DFT results

| crystal | space group | system | theory | computed energy band gap [eV] |
|---|---|---|---|---|
| cubic Y3TlZnP4 | P-43m | biaxial ε_∥ = -1.6%, (001) plane | WC | 0.79 |
| tetragonal TiNb3Co8 | P-4m2 | - | PBE+rVV10L | 0.00 |